Calculated properties

Calculations on ordered AgInTe0.25Se1.75 (P1) with r²SCAN yield an energy relative to the composition-weighted average of AgInTe2 and AgInSe2 in their P21 forms of 1.156 meV atom⁻¹.
With PBEsol, we obtain for ordered AgInTe1.75Se0.25 (P1) an energy relative to the composition-weighted average of AgInTe2 and AgInSe2 in their P21 forms of 2.631 meV atom⁻¹.